First-principles data

1. amorphous InGaZnO4, Zn atom (neighbours O at 1.88, 1.88 and 1.89 Å; nearest metal Zn at 3.07 Å; 2.21 Å from the defect) at an O vacancy (charge +2; the missing O was bonded to 2 In and 2 Zn; nearest metals Zn at 2.2 Å, In at 2.3 Å, In at 2.4 Å, Zn at 2.5 Å and Zn at 3.4 Å): LAK ΔSCF on r2SCAN geometries (remark: not checked against measurements; a learned potential made the glass; without the cell's charged background, about 0.2 eV higher per unit of positive charge) Zn 2p binding energy relative to the average for zinc in the defect-free film 0.45 eV
2. amorphous In-Ga-Zn-O (In:Ga:Zn = 2:1:2), Zn atom (neighbours O at 1.93, 1.95 and 1.98 Å; H at 1.64 Å; nearest metal In at 2.82 Å; 1.64 Å from the defect) at interstitial H (charge -1; as H on metal; nearest metals Zn at 1.6 Å, In at 2.0 Å, Zn at 2.8 Å, Zn at 3.5 Å and Zn at 3.6 Å): HSE06 ΔSCF on r2SCAN geometries (remark: not checked against measurements; a learned potential made the glass; usually not the lowest form at this charge; without the cell's charged background, about 0.2 eV higher per unit of positive charge) Zn 2p binding energy relative to the average for zinc in the defect-free film -0.36 eV